Relaxed structures from a DFT study of the reaction (CH3)2NNH2* → N(CH3)2* + NH2* on Mo(110) precovered with 10.7 F per nm²

They can include metastable forms and reference structures, such as a clean host or a free molecule. Learned potentials proposed many of the starting structures, and made any amorphous part.

A slab (F12Mo64), relaxed in rev-vdW-DF2 with the first 32 atoms held:
76
Lattice="10.9074 0 0 -3.6358 10.2836 0 0 0 25" pbc="T T F"
Mo 0 0 6
Mo 2.727 0 6
Mo 5.454 0 6
Mo 8.181 0 6
Mo -0.909 2.571 6
Mo 1.818 2.571 6
Mo 4.545 2.571 6
Mo 7.272 2.571 6
Mo -1.818 5.142 6
Mo 0.909 5.142 6
Mo 3.636 5.142 6
Mo 6.363 5.142 6
Mo -2.727 7.713 6
Mo 0 7.713 6
Mo 2.727 7.713 6
Mo 5.454 7.713 6
Mo 0.909 1.285 8.226
Mo 3.636 1.285 8.226
Mo 6.363 1.285 8.226
Mo 9.089 1.285 8.226
Mo 0 3.856 8.226
Mo 2.727 3.856 8.226
Mo 5.454 3.856 8.226
Mo 8.181 3.856 8.226
Mo -0.909 6.427 8.226
Mo 1.818 6.427 8.226
Mo 4.545 6.427 8.226
Mo 7.272 6.427 8.226
Mo -1.818 8.998 8.226
Mo 0.909 8.998 8.226
Mo 3.636 8.998 8.226
Mo 6.363 8.998 8.226
Mo 8.179 0.012 10.425
Mo 1.843 2.537 10.426
Mo 7.253 2.582 10.412
Mo 9.995 2.557 10.426
Mo 0.92 5.116 10.421
Mo 6.349 5.148 10.423
Mo 9.08 5.138 10.444
Mo 5.441 7.723 10.415
Mo -0.896 10.267 10.416
Mo -2.711 7.704 10.494
Mo -0.003 7.683 10.458
Mo 2.745 7.709 10.549
Mo -3.617 10.262 10.459
Mo 5.456 -0.001 10.571
Mo 4.544 2.574 10.58
Mo 3.641 5.135 10.566
Mo 0.056 3.796 12.507
Mo 1.001 1.168 12.568
Mo 9.035 1.437 12.557
Mo 8.263 3.895 12.57
Mo 7.189 6.509 12.604
Mo -1.737 8.886 12.636
Mo 0.828 9.039 12.636
Mo 6.303 9.075 12.582
Mo 6.552 1.338 12.72
Mo 5.609 3.901 12.69
Mo -0.764 6.242 12.707
Mo 1.693 6.367 12.697
Mo 3.463 1.241 12.756
Mo 2.562 3.787 12.775
Mo 4.736 6.463 12.76
Mo 3.832 9.029 12.766
F 10.293 0.54 14.025
F 8.327 5.5 14.073
F 1.778 7.908 14.107
F 7.508 8.183 14.054
F -0.916 7.701 14.22
F 4.226 0.069 14.272
F 5.833 2.506 14.253
F 3.21 2.618 14.341
F 5.012 5.051 14.299
F 2.44 5.255 14.274
F 3.294 10.277 14.319
F 4.3 7.688 14.354
